## CrTi3Se6S2 [P-3m1]
r²SCAN+rVV10 results
volumetric swelling on magnesium uptake: 13.0 %
average open-circuit voltage (OCV) for Mg insertion: 0.96 V
mean magnesium binding energy at interstitial sites: 1.91 eV
energy above competing phases after full Mg insertion: 113 meV/atom
Mg intercalation capacity: 137 mAh/g
magnesium uptake in atoms per formula unit: 2